Q: What does transition-state theory on optB88-vdW//r2SCAN+rVV10 give for the reaction N-[C3H7Cl2Si]* + Ru(EtCp)2 → N-Ru(EtCp)* + [C3H7Cl2Si]EtCp (Ru(EtCp)2 = bis(ethylcyclopentadienyl)ruthenium) at a full inhibitor layer of trichloro(propyl)silane (bound by Si(nPr)Cl3 + H* → SiC3H7Cl2* + HCl; 2.6 per nm²) on amorphous Si3N4 with 4.3 NH2 and 4.3 NH per nm² (1.16 nm² cell, gas at 10 Pa) (remark: not checked against measurements; from a constrained structure, not a true saddle; its edge-sharing tetrahedra may be unusually reactive; one patch of a glass that a learned potential made; the final products' energy is unknown; the slab has a lower form; with estimated vibrations)?
A: The log10(net TOF / s⁻¹) at 150 °C, without competing reactions is -61.5, the log10(net TOF / s⁻¹) at 250 °C, without competing reactions is -50.0 and the log10(net TOF / s⁻¹) at 350 °C, without competing reactions is -42.2.

Q: What does RPBE//r2SCAN+rVV10 give for the removal of one surface atom as SiCl(g) on Si(100) 2×1 with each dimer OH-capped on one atom and H-capped on the other, the OH-capped atoms all on the same side of the row, and 3.4 Cl per nm² substituted for OH (A = 1.18 nm² per surface cell) (remark: not checked against measurements; an upper bound)?
A: The energy required for removal at the least strongly held site found, any ligands being taken from the surface is 5.23 eV.

Q: What does rev-vdW-DF2 give for conversion of surface-bound cyclo[CH(O)CH2CH2CHCHCH2CH2CH] to cyclo[CCH2CH2CH(O)CHCH2CH2CH] by O adatoms, with OH* as co-product, on Rh(111) (remark: not checked against measurements)?
A: The reaction energy with each species adsorbed separately is -0.16 eV.

Task: estimate the transition-state theory on optB88-vdW//r2SCAN+rVV10 result for the reaction O-H* + SiCl4 → O-SiCl3* + HCl on amorphous SiO2 with 4.1 OH per nm² (1.45 nm² cell, gas at 10 Pa) (remark: not checked against measurements; one patch of a glass that a learned potential made; the slab has a lower form).
Answer: Arrhenius activation energy for desorption of the gaseous product at 250 °C 0.29 eV and decadic logarithm of the rate constant for release of the gaseous product from the surface in s⁻¹ at 250 °C 12.5